compound  case  theory  remark  thermochemical threshold energy at 0 K [eV]
gas-phase electron-impact dissociative ionization Al(OH) + e⁻ → Al⁺ + OH + 2e⁻  -  B2GP-PLYP-D3(BJ)//ωB97X-D3(BJ)  not checked against measurements  11.46
gas-phase dissociative ionization e⁻ + GeMeI2 → GeI2⁺ + CH3 + 2 e⁻  -  r²SCAN-D4//ωB97X-D3(BJ)  not checked against measurements  10.18
gas-phase dissociative ionization e⁻ + C2F5CH=CH2 → CH2CHCF2⁺ + CF3 + 2 e⁻  parent molecule: 3,3,4,4,4-pentafluoro-1-butene  r²SCAN-D4//ωB97X-D3(BJ)  -  10.93
the gas-phase dissociative electron attachment e⁻ + AlMe(OSiMe3) → Al(OSiMe3) + CH3⁻  -  B2GP-PLYP-D3(BJ)//ωB97X-D3(BJ)  not checked against measurements  1.39
gas-phase electron-impact dissociative ionization Fe(PF₃) + e⁻ → Fe⁺ + PF₃ + 2e⁻  -  CCSD(T)//ωB97X-D3(BJ)  not checked against measurements; a ground state's spin is unsure  7.72
the gas-phase ion-pair formation e⁻ + InMe3(thf) → InMe2(thf)⁺ + CH3⁻ + e⁻  thf: tetrahydrofuran  B2GP-PLYP-D3(BJ)//ωB97X-D3(BJ)  not checked against measurements  7.58
gas-phase dissociative electron attachment e⁻ + IrCp(CO)(PH3) → IrCp(CO)⁻ + PH3  -  ωB97M-V//ωB97X-D3(BJ)  not checked against measurements  0.89
the gas-phase dissociative ionization e⁻ + RhCp(C2Me2)(CO) → RhCp(C2Me2) + CO⁺ + 2 e⁻  C2Me2: 2-butyne  r²SCAN-D4//ωB97X-D3(BJ)  not checked against measurements  15.34
gas-phase electron-impact dissociative ionization TeOBr + e⁻ → O⁺ + TeBr + 2e⁻  -  r²SCAN-D4//ωB97X-D3(BJ)  not checked against measurements  17.48
gas-phase dissociative electron attachment e⁻ + InMeCl2 → InCl2 + CH3⁻  -  PBE0-D3(BJ)//ωB97X-D3(BJ)  not checked against measurements  2.64
gas-phase dissociative ionization e⁻ + AsH2(SMe) → AsH2⁺ + SMe + 2 e⁻  -  B2GP-PLYP-D3(BJ)//ωB97X-D3(BJ)  not checked against measurements  11.76
gas-phase DEA channel SiCl₃(OH) + e⁻ → SiCl₃⁻ + OH  -  B2GP-PLYP-D3(BJ)//ωB97X-D3(BJ)  not checked against measurements  2.62
the gas-phase dissociative electron attachment e⁻ + GeH2(NMe2) → GeH(NMe2)⁻ + H  -  CCSD(T)//ωB97X-D3(BJ)  not checked against measurements  1.41
gas-phase electron-impact dissociative ionization MoSF₃ + e⁻ → F⁺ + MoSF₂ + 2e⁻  -  PBE0-D3(BJ)//ωB97X-D3(BJ)  not checked against measurements  21.96
non-resonant production of the fragment ion pair Rh⁺ + SiH₃⁻ by electron impact on gaseous Rh(SiH₃)  -  CCSD(T)//ωB97X-D3(BJ)  not checked against measurements; an atom's spin-orbit lowering may be too small  8.91
gas-phase dissociative electron attachment e⁻ + Sn(OH)(dmamp) → Sn(dmamp)⁻ (rearranged) + OH  dmamp: 1-dimethylamino-2-methyl-2-propoxo  r²SCAN-D4//ωB97X-D3(BJ)  not checked against measurements  3.54